Crystal  System  Functional  Remark  Result
interstitial carbon near the 4H-SiC(1-100)/SiO2 interface  1.0 Å into the amorphous SiO2 from interface 2, bonded to 1 C + 1 O at charge +2, bonded to 1 C + 1 O + 1 Si at charge -2, Fermi level at the VBM of 4H-SiC, against graphite  HSE  one site in one model; not checked against measurements  formation energy of the defect with charge q = +2 0.76 eV; formation energy of the defect with charge q = +1 1.15 eV; formation energy of the defect with charge q = -1 5.13 eV
As vacancy near the interface of Al2O3 on cation-terminated In0.5Ga0.5As(001)  4.9 Å into the In0.5Ga0.5As from interface 1, the upper cation-terminated (001) face of In0.5Ga0.5As against Al2O3, at a site bonded to 2 Ga + 2 In, Fermi level at the VBM of In0.5Ga0.5As, against grey As  r²SCAN  one site in one model; includes a wider rearrangement of the stack; not converged with the cell's size; not checked against measurements  formation energy of the defect with charge q = 0 2.92 eV
N vacancy in the near-interface region of SiO2 on polar-face Al0.25Ga0.75N  5.9 Å into the Al0.25Ga0.75N from interface 2, the N face, (000-1), of Al0.25Ga0.75N against SiO2, at a site bonded to 2 Al + 2 Ga, Fermi level at the VBM of Al0.25Ga0.75N, against N2 molecules  HISS  one site in one model; not converged with the cell's size; an unsure charge correction; not checked against measurements  formation energy of the defect with charge q = +3 -1.39 eV; formation energy of the defect with charge q = +2 0.11 eV
interstitial O near the interface of amorphous ZrO2 on amorphous SiO2  0.8 Å into the amorphous ZrO2 from interface 1, bonded to 2 O at charge +2, bonded to 3 Zr at charge -2, Fermi level at the VBM of amorphous ZrO2, against O2 molecules  HISS  one site in one model; not converged with the cell's size; its depth differs with its charge; not checked against measurements  formation energy of the defect with charge q = +2 -2.58 eV; formation energy of the defect with charge q = -1 3.89 eV
CCHCHCHCC adsorbed on the Ir (100) facet  -  RPBE//rev-vdW-DF2  the same calculation in rev-vdW-DF2 missed its lab check  formation energy w.r.t. CH4(g) + H2(g) 7.62 eV
CH3C(CH3)N adsorbed on Al/Cu-terminated η2-CuAl(001) (axes b < c < a)  -  RPBE//rev-vdW-DF2  the same calculation in rev-vdW-DF2 missed its lab check  formation energy relative to CH4(g), NH3(g) and H2(g) 2.57 eV
cyclo[CH2CH2CHCHCH2CHCHCH] adsorbed on Rh(100)  -  rev-vdW-DF2  this method missed its lab check; some starts fell apart, so it may be short-lived  formation energy w.r.t. CH4(g) + H2(g) 5.81 eV
c-[C(CH2CH3)CH2CH2CH2CH2] adsorbed on NiAl(100) with Al termination  -  rev-vdW-DF2  this method missed its lab check  formation energy w.r.t. CH4(g) + H2(g) 4.23 eV
atomic H coadsorbed with acetylacetonate on Mo(110) (acac preadsorbed at 1.7 per nm²)  1.75 nm² cell, acac: acetylacetonate  RPBE//rev-vdW-DF2  the same calculation in rev-vdW-DF2 missed its lab check on clean surfaces; the search may have missed a lower arrangement of the layer  formation energy relative to H2(g) -0.68 eV
O interstitial near the interfaces of a HfO2/SiO2/Si(110) gate stack  3.5 Å into the amorphous HfO2 from interface 3, the second interface of SiO2 with HfO2, bonded to 1 Hf + 1 Si at charge 0, bonded to 2 Hf + 1 Si at charge -2, Fermi level at the VBM of Si, against O2 molecules  HISS  one site in one model; the defect moves or rebonds away from this site; not checked against measurements  formation energy of the defect with charge q = 0 0.52 eV
O vacancy holding one H in amorphous In-Al oxide (In:Al = 2:1)  mean over sites, E_F = E_c, versus ½O2 and ½H2  HISS  a learned potential made the glass; not checked against measurements  formation energy at charge +1 3.74 eV
Hf(NH3)(N(CH3)2)4 on HfN(100) (Hf/N-terminated)  -  RPBE//rev-vdW-DF2  the same calculation in rev-vdW-DF2 missed its lab check  ΔE_form (ref. Hf(s), CH4(g), NH3(g), H2(g)) 7.82 eV
CN adsorbed on (110)-oriented, Al/Co-terminated CoAl after prior adsorption of 4.4 N atoms per nm²  A = 0.91 nm²  optB88-vdW//rev-vdW-DF2  the same calculation in rev-vdW-DF2 missed its lab check on clean surfaces  formation energy relative to CH4(g), NH3(g) and H2(g) 1.82 eV; change in adsorption energy relative to the clean surface (positive = weaker binding) 0.24 eV
SiHCl2 adsorbed on the silicon-terminated (112) face of tetragonal WSi2 already covered with 12.9 oxygen atoms per square nanometer  A = 1.24 nm²  rev-vdW-DF2  this method missed its lab check on clean surfaces; the surface itself rearranges; may include a further rebuilding of the surface  formation energy relative to HCl(g), SiH4(g) and H2(g) -1.98 eV
atomic H on Al–Rh-terminated RhAl(110) in the presence of 3.0 adsorbed AlCl per nm²  A = 1.01 nm²  rev-vdW-DF2  this method missed its lab check on clean surfaces; the search may have missed a lower arrangement of the layer  formation energy relative to H2(g) -0.43 eV; change in adsorption energy relative to the clean surface (positive = weaker binding) 0.06 eV
CH3CC adsorbed on θ-CuAl2(101) (Al/Cu-terminated)  -  r2SCAN+rVV10//rev-vdW-DF2  the same calculation in rev-vdW-DF2 missed its lab check  formation energy w.r.t. CH4(g) + H2(g) 4.19 eV
W replacing Hf near the interface of amorphous HfO2 on a single WS2 layer  2.8 Å into the amorphous HfO2 from interface 1, at a site bonded to 6 O, Fermi level at the VBM of monolayer WS2, against bcc W and hcp Hf  HISS  one site in one model; not converged with the cell's size; a hybrid's energy for a metal is a doubtful reference; not checked against measurements  formation energy of the defect with charge q = +2 1.66 eV; formation energy of the defect with charge q = +1 3.52 eV; formation energy of the defect with charge q = 0 6.69 eV
ring fragment cyclo[C(CH2CH3)(SiCl2)CHCHCHCH] on Ni/Si-terminated NiSi(010), axes b < a < c  -  r2SCAN+rVV10//rev-vdW-DF2  the same calculation in rev-vdW-DF2 missed its lab check  ΔE_form (ref. CH4(g), SiH4(g), HCl(g), H2(g)) 3.17 eV
SiH3SiH2SiH2 on (010)-oriented ScSi with a mixed Sc/Si terminating layer (crystal axes chosen so that c < a < b)  -  RPBE//rev-vdW-DF2  the same calculation in rev-vdW-DF2 missed its lab check; an adsorbate has partly split  formation energy w.r.t. SiH4(g) + H2(g) -0.78 eV
V_O in a-In-Sc-O (In:Sc = 5:1)  site average, E_F at the conduction-band edge, referenced to ½O2  HSE06 (relaxed in HSE06)  a learned potential made the glass; not checked against measurements; at some sites another trap is over 1 eV lower  formation energy at charge 0 3.58 eV
As on Si's site near the interface of SiO2 on Si(001) (model 3)  1.6 Å into the amorphous SiO2 from interface 2, at a site bonded to 4 O, Fermi level at the VBM of Si, against grey As and Si  r²SCAN  one site in one model; not converged with the cell's size; not checked against measurements  formation energy of the defect with charge q = +1 5.55 eV
W on Hf's site near the interface of amorphous HfO2 on amorphous SiO2  0.3 Å into the amorphous HfO2 from interface 2, at a site bonded to 7 O, Fermi level at the VBM of amorphous HfO2, against bcc W and hcp Hf  HISS  one site in one model; includes a wider rearrangement of the stack; not converged with the cell's size; a hybrid's energy for a metal is a doubtful reference; not checked against measurements  formation energy of the defect with charge q = -2 15.85 eV; formation energy of the defect with charge q = -3 20.86 eV; formation energy of the defect with charge q = -4 27.13 eV
a-Ga-Zn-O (Ga:Zn = 1:2) containing an Cl_i defect  at a site where it rests at charge -1 as a chloride ion, with Cl bonded to Zn at 2.29 Å, Zn at 2.59 Å, Zn at 2.78 Å, Zn at 2.79 Å, Fermi level at the conduction band minimum, against ½Cl2  HSE  a learned potential made the glass; not checked against measurements; one site in one model; includes a lasting rearrangement of the glass  formation energy at charge -1 -1.30 eV
oxygen interstitial in a-In2O3  at a site where it rests at charge 0 as a peroxide ion, with O bonded to In at 2.20 Å, In at 2.49 Å, In at 2.58 Å, In at 2.65 Å, and O bonded to In at 2.21 Å, In at 2.27 Å, In at 2.31 Å, Fermi level at the conduction band minimum, against ½O2  r²SCAN  a learned potential made the glass; not checked against measurements, and a related check on crystals missed; a single hole may be bound too weakly; one site in one model; a lower form of another sort isn't counted  formation energy at charge -1 0.65 eV
AlH(CH3)/Al-terminated Al3Ti(110) with an F precoverage of 15.0 nm⁻²  A = 1.4 nm²  rev-vdW-DF2  this method missed its lab check on clean surfaces; the surface itself rearranges; the layer has a lower arrangement that the search missed; may include a further rebuilding of the surface  formation energy relative to Al(s) and CH4(g) -0.24 eV
low-density amorphous InGaZnO4 (4.75 g/cm³) with one O atom replaced by F  nearest neighbors of the original O atom: Ga (1.88 Å), Zn (2.01 Å), In (2.26 Å), In (2.45 Å), E_F = E_C, vs. ½F2 and ½O2  r²SCAN  a learned potential made the glass; not checked against measurements; one site in one model; includes a lasting rearrangement of the glass  formation energy at charge +1 -1.02 eV
interstitial O near the interface of amorphous HfO2 on amorphous Al2O3  1.8 Å into the amorphous HfO2 from interface 1, bonded to 2 Al + 1 O at charge +2, bonded to 4 Al at charge -2, Fermi level at the VBM of amorphous HfO2, against O2 molecules  HSE  one site in one model; the defect moves or rebonds away from this site; its depth differs with its charge; not checked against measurements  formation energy of the defect with charge q = +2 -0.52 eV
AlH[MeC(NMe)2] on RuAl(110) with Al/Ru termination  Me-amd: N,N'-dimethylacetamidinate  optB88-vdW//rev-vdW-DF2  the same calculation in rev-vdW-DF2 missed its lab check  ΔE_form (ref. Al(s), CH4(g), NH3(g), H2(g)) 0.70 eV
CH2NHC adsorbed on Co/Si-terminated CoSi2(110)  -  optB88-vdW//rev-vdW-DF2  the same calculation in rev-vdW-DF2 missed its lab check  formation energy relative to CH4(g), NH3(g) and H2(g) 2.64 eV
H/CoSi(100) (Co/Si termination, P precoverage 5.1 nm⁻²)  A = 1.56 nm²  RPBE//rev-vdW-DF2  the same calculation in rev-vdW-DF2 missed its lab check on clean surfaces  formation energy relative to H2(g) -0.07 eV
interstitial O near the interface of amorphous Al2O3 on amorphous In3GaZn2O8  6.2 Å into the amorphous In3GaZn2O8 from interface 2, bonded to 1 In + 2 O at charge +2, bonded to 2 In + 1 Zn at charge -2, Fermi level at the VBM of amorphous In3GaZn2O8, against O2 molecules  r²SCAN  one site in one model; the defect moves or rebonds away from this site; not converged with the cell's size; its depth differs with its charge; not checked against measurements  formation energy of the defect with charge q = -2 1.91 eV
oxygen vacancy near the HfO2/Ge(001) interface  1.2 Å into the amorphous HfO2 from interface 1, the upper (001) face of Ge against HfO2, at a site bonded to 1 Ge + 1 Hf, Fermi level at the VBM of Ge, against O2 molecules  HSE  one site in one model; not checked against measurements  formation energy of the defect with charge q = 0 2.73 eV